DFT results

r2SCAN meta-GGA predicts that Mn2Hf (space group P6_3/mmc, No. 194) has a shear modulus G of 91 GPa and an elastic modulus of 207 GPa.